First-principles data

Crystal & Space group & System & Method & Formation energy from the elements [eV atom⁻¹] \\
\hline
Sr5W3O14 & P2_1/c, No. 14 & - & r²SCAN+U & -2.85 \\
PtTiO4 & I4_1md, No. 109 & - & r²SCAN+U & -2.00 \\
V3B7O13I & F-43c & - & r²SCAN+U & -2.47 \\
Y3MgC & Pm-3m, No. 221 & - & DFT-r2SCAN & -0.30 \\
Lu3GeS2 & Immm, No. 71 & - & DFT-r2SCAN & -1.80 \\
InWO4 & C2/c, No. 15 & no spin & DFT-r2SCAN & -2.05 \\
Os2IrAl4 & I4/mmm & - & DFT-r2SCAN & -0.71 \\
NiOsTe4 & P2_1/c, No. 14 & - & DFT-PBEsol & -0.12 \\
RbGdTi2O6 & Cmc21 & - & DFT-HSE06 & -3.06 \\
Ba2YAlO5 & P2_1/m, No. 11 & - & DFT-r2SCAN & -3.36 \\
Ra2HgSn & Fm-3m & - & DFT-r2SCAN & -0.64 \\
MgAl7 & Fm-3m, No. 225 & - & DFT-r2SCAN & 0.01 \\
CdZnO2 & I-42d & - & r²SCAN+rVV10 & -1.42 \\
ordered Ga0.5Al0.5N & Pna2_1, No. 33 & - & r²SCAN+rVV10 & -1.19 \\
LaInSb2 & P2_1/m, No. 11 & - & r²SCAN+rVV10 & -0.84 \\
Al3Ti8O16 & P-4m2, No. 115 & - & DFT-r2SCAN & -3.10 \\